r2SCAN+D3(BJ) predicts that CsNO2 in Imm2, orthorhombic has a formation energy of -1.00 eV/atom. When CsNO2 (Pm-3m) is measured, the formation enthalpy is -85 kcal/mol (298 K).